amorphous InGaZnO4 of low density (4.75 g/cm³), O atom (bonded to 1 In, 1 Ga and 1 Zn; 3.24 Å from the defect) at interstitial H (charge -1; as a hydroxyl; nearest metals Zn at 2.4 Å, In at 2.7 Å, In at 2.8 Å, Zn at 2.9 Å and In at 2.9 Å) by HSE06 on r²SCAN geometries (remark: such values missed their lab check; a learned potential made the glass; metals trap two of the electrons, and in HSE06 such forms are almost never as stable as charge +1; includes a lasting rearrangement of the glass) => ¹⁷O NMR quadrupolar coupling parameter C_Q 4.06 MHz